DFT results

r2SCAN with a full core hole run on a-In–Ga–Zn–O with cation ratio In:Ga:Zn = 3:1:2, O atom (neighbours Zn at 1.92 Å (which has 5 O), In at 2.07 Å (5 O), In at 2.10 Å (6 O)), defect-free, quenched sample 1, 1 eV broadening, energy scale calibrated to ZnO's measured peak (remark: such values missed their lab check; a learned potential made the glass) finished: O K-edge absorption onset at a cross section of 0.25 Mb = 531.34 eV, center of gravity of the O K-edge absorption from 528 to 548 eV = 538.60 eV, oxygen K-edge absorption peak energy (1st of 3 peaks) = 532.9 eV, position of the 2nd of 3 oxygen K-edge absorption peaks = 535.1 eV, position of the 3rd of 3 oxygen K-edge X-ray absorption peaks = 545.1 eV
r²SCAN run on hcp Ru (21-31) twin boundary, O segregant, one solute atom per 0.93 nm² (remark: not checked against measurements; the host has moments that may be an artifact) finished: free-surface segregation energy of an interstitial solute in bulk ruthenium (Ru), solute at its post-cleavage position without relocation (negative if favourable) = -4.34 eV
RPBE on rescaled r2SCAN geometries run on one additional B atom incorporated in an amorphous MoN matrix, in one cell, at the highest saddle of the easiest endless path, with nearby atoms N 2.09, Mo 2.10, Mo 2.16, Mo 2.19, Mo 2.19, Mo 2.22 Å away, without zero-point energy (remark: not checked against measurements; for H in metallic glasses such barriers are mostly above the measured ones; a learned potential made the glass) finished: activation energy of permeation (per atom, from α-rhombohedral B) = 1.41 eV, diffusion barrier = 1.33 eV
r2SCAN+rVV10 with HSE06 band edges run on 3R-molybdenum disulphide, C_{i}, in the growth that favours it most, with chemical potentials relative to the elements of 0 eV for C (remark: a lower state may be missing; not checked against measurements) finished: energy of formation for net charge +2 with the electron chemical potential at the VBM = 4.59 eV, energy of formation for net charge +1 with the electron chemical potential at the VBM = 3.91 eV, energy of formation for net charge 0 with the electron chemical potential at the VBM = 3.88 eV, formation energy ΔEf with the Fermi level at the center of the bandgap = 3.88 eV
r2SCAN+rVV10 run on Si(001)-(2×1):H surface with SB steps of the rebonded type, bare only at the reaction site, reaction GeH3SiH3(g) → GeH3* + SiH3* (dissociative adsorption) at two neighbouring rebonded atoms at a step's foot (bare Si and bare Si), 4.73 nm² cell (remark: other bonds change too; the product isn't quite the equation's) finished: difference in zero-point energy between the product and the separated reactants (product minus reactants) = -0.01 eV
HSE run on 2H-WS2 (P63/mmc), interstitial H, 2H polytype, at the measured lattice, charge -1, Cs symmetry, local vibrational mode: the highest of 4, mainly a stretch of S-H (remark: rough, as the stretch pulls hard on its neighbours) finished: harmonic wavenumber = 1691 1/cm
r2SCAN ΔSCF on r2SCAN+rVV10 geometries run on amorphous Al2O3 with 7.2 OH per nm², Cl atom (bonded to Al of the surface) of reacted SiHCl3 (split into Cl2H2OSi (with OH from the slab, with no bond to the surface) and Cl (on Al)), coverage 0.90 per nm² (remark: its lab check passed, but had no case like this; one small patch, and a learned potential made the glass; the surface is metastable, as it has a lower form; other products may be lower) finished: binding energy Eb of the chlorine 2p3/2 level with respect to the vacuum level of the surface without adsorbates (calibrated to one measured line) = 203.41 eV
B3LYP-D4/C-PCM run on aqueous cleavage of the Zn-O bond of Zn(OH)(H2O)2-OIn(OH)2(H2O) (a cluster model of an oxide of In, Ga, Zn or Sn, such as IGZO or ITO) by water, 3 further explicit waters, in pure water, hydrolysis (remark: this method missed its lab check; the metal has fewer neighbors than in many solids, so may react far more easily than its film; the metal may hold too few waters; ωB97M-V's barriers on metals are below measured ones; forms with a further bridge, which can be much lower, were left out) finished: Gibbs free energy at 25 °C of the upper point relative to the lower point (points taken from the ωB97M-V barrier) = 40.3 kJ mol⁻¹
PBE0-D3(BJ) run on the gas-phase reaction TiCl3(NEtMe) → TiCl3 + NEtMe finished: initial-state Ti-N bond length for the ligand that is lost = 1.823 Å, sum of Wiberg-Mayer bond orders to the leaving ligand = 1.21, relaxed force constant of the breaking bond = 395 N/m, Bader fragment charge of the leaving ligand before dissociation = -0.30 e, ΔE_elec for dissociation into unrelaxed fragments = 337 kJ mol⁻¹
RPBE//rev-vdW-DF2 run on dissociation of adsorbed cyclo[C(CH2CH3)(O)CHCHCHCH] into adsorbed EtCp and adsorbed O on the Mo(110) surface finished: transition-state energy relative to the adsorbed reactant = 0.28 eV
ωB97M-V//ωB97X-D3(BJ) run on gas-phase ion-pair formation e⁻ + HfF4(thf) → HfF3(thf)⁺ + F⁻ + e⁻, thf: tetrahydrofuran (remark: not checked against measurements) finished: minimum energy thermochemically required for the reaction at 0 K = 9.02 eV
r2SCAN+rVV10 run on ZrCl4 on NH-terminated TiN(111), with 1 ML NH in the next-layer N sites, coverage 1.08 per nm², intact (remark: not checked against measurements; an idealized termination) finished: adsorption energy (negative if bound) = -1.66 eV
optB88-vdW//rev-vdW-DF2 run on the reaction CH3NCH* → CH3NC* + H* on Al/Ir-terminated IrAl(110) (remark: the same calculation in rev-vdW-DF2 missed its lab check) finished: transition-state energy relative to the adsorbed reactant = 1.15 eV
optB88-vdW//r2SCAN+rVV10 run on a-Si3N4 surface bearing 4.3 NH2 groups and 4.3 NH groups per nm², reaction Mo(MeCp)(CO)2(NO) → Mo(MeCp)(CO)(NO)* + CO (Mo(MeCp)(CO)2(NO) = dicarbonyl(methylcyclopentadienyl)(nitrosyl)molybdenum) at a full inhibitor layer of acetic acid (bound by AcOH + NH2* → C2H3O2* + NH3; 4.3 per nm²), less one molecule per cell,, 1.16 nm² cell (remark: not checked against measurements; its edge-sharing tetrahedra may be unusually reactive; one patch of a glass that a learned potential made; the slab has a lower form) finished: ETS relative to the separated reactants = 0.74 eV, Ea from the adsorbed state = 1.73 eV, ETS(inhibited) − ETS(uninhibited), each at its best site = 0.48 eV, reaction energy from the separated reactants to the adsorbed products = 0.29 eV, ΔEr for non-interacting reactants going to non-interacting products = 0.50 eV
LAK on r2SCAN geometries run on a-In–Ga–Zn–O with cation ratio In:Ga:Zn = 2:1:1, O atom (bonded to 2 In and 2 Ga; 2.60 Å from the defect) at an O vacancy (charge 0; the missing O was bonded to 2 Ga and 1 Zn; nearest metals Zn at 1.5 Å, Ga at 1.6 Å, Ga at 2.3 Å, Ga at 2.5 Å and Ga at 3.4 Å) (remark: such values missed their lab check; a learned potential made the glass) finished: ¹⁷O quadrupole coupling constant (C_Q) = -2.01 MHz
B2GP-PLYP-D3(BJ)//ωB97X-D3(BJ) run on gas-phase ion-pair formation e⁻ + ZrF(NMe2)2 → Zr(NMe2)2⁺ + F⁻ + e⁻ (remark: not checked against measurements) finished: minimum energy thermochemically required for the reaction at 0 K = 8.96 eV
RPBE//rev-vdW-DF2 run on HCl adspecies on the Al termination of Al3Ta(110) (remark: the same calculation in rev-vdW-DF2 missed its lab check) finished: adsorption energy E_ads (negative = bound) = -0.05 eV
HSE run on YGa2 (P6/mmm), r2SCAN structure (remark: the lattice has imaginary phonons at 295 K in one or more functionals) finished: ρ₀λ product along a (constant mean free path approximation) = 14.5 ×10⁻¹⁶ Ω m², ρ₀λ product along c (constant mean free path approximation) = 18.2 ×10⁻¹⁶ Ω m², resistivity-mean free path product ρλ in the constant-λ approximation (from the orientationally averaged conductivity) = 15.5 ×10⁻¹⁶ Ω m²
ωB97X-D3(BJ) run on gas-phase ligand exchange SiH3N(CH3)2 + AlH3 → SiH4 + AlH2(N(CH3)2) finished: activation entropy at 298 K and 1 bar relative to the separated reactants on the singlet surface = -170.1 J/(mol K), ΔZPVE from the separated reactants to the singlet TS = 14.5 kJ mol⁻¹
RPBE//rev-vdW-DF2 run on CH3C(CH3)NCCH2* → CH3C(CH2)NCCH2* + H* on the Si-terminated NiSi2(111) surface (remark: not checked against measurements) finished: reaction energy relative to isolated adsorbed species, without coadsorbate interactions = 0.09 eV
r²SCAN run on extra Rh atom in organosilicate glass (SiCOH) with one methyl group to each Si, charge +1, mean over cells' lowest sites (remark: the glass is a bond-switching model) finished: QTAIM charge of Rh = 0.51 e, total spin magnetic moment = 1.3 Bohr magnetons
LAK run on Y2Ni2Ga intermetallic (Immm, No. 71), r2SCAN structure, axes a < b < c finished: ballistic conductance per unit area across the (001) plane = 0.499 ×10¹⁵ S/m², ballistic conductance per unit area across the (100) plane = 0.594 ×10¹⁵ S/m², ballistic conductance per unit area across the (010) plane = 0.322 ×10¹⁵ S/m², ballistic conductance per unit area across the (110) plane = 0.535 ×10¹⁵ S/m², ballistic conductance per unit area across the (101) plane = 0.613 ×10¹⁵ S/m², ballistic conductance per unit area across the (011) plane = 0.382 ×10¹⁵ S/m²
CCSD(T)//ωB97X-D3(BJ) run on the gas-phase ion-pair formation e⁻ + HNO3 → NO2⁺ + OH⁻ + e⁻, parent molecule: nitric acid (remark: not checked against measurements) finished: minimum energy thermochemically required for the reaction at 0 K = 9.78 eV
scalar-relativistic PBE0 run on an isolated pair of neutral In and Tl atoms, lowest electronic state found, head-on collision, by centre-of-mass energy (remark: not checked against measurements; lacks spin-orbit coupling, which matters here) finished: turning-point distance for a collision energy of 1 eV = 2.192 Å, turning-point distance for a collision energy of 3 eV = 2.046 Å, turning-point distance for a collision energy of 10 eV = 1.813 Å, turning-point distance for a collision energy of 30 eV = 1.565 Å, turning-point distance for a collision energy of 100 eV = 1.286 Å